Computed values

r²SCAN run on ZrTiPd2Sn2 in Pm finished: shear modulus = 56.6 GPa, elastic modulus (E) = 148 GPa, Poisson's ratio = 0.31, density ρ = 7.95 g cm⁻³, K = 129 GPa, universal anisotropic index = 0.15